Calculated properties

trigonal Cs3H2F [#164] was studied in PET-MAD-S 1.6 (machine-learned potential) (remark: without LO-TO splitting), where its highest phonon wavenumber at q = 0 (without LO–TO splitting) equals 737 cm⁻¹.
Mo2NiRh [Pmm2] was studied in mBEEF, where its average DOS within approximately ±0.2 eV of the Fermi level equals 0.727 states/eV per atom and its average Fermi velocity equals 4.140 10⁵ m/s.
YZrBi [I4/mmm] was studied in r²SCAN, where its average DOS within approximately ±0.2 eV of the Fermi level equals 0.977 states/eV per atom.
α-SnS [Pnma] (+2% uniaxial strain along [001]) was studied in r²SCAN (remark: without LO-TO splitting), where its highest phonon wavenumber at q = 0 (without LO–TO splitting) equals 297 cm⁻¹.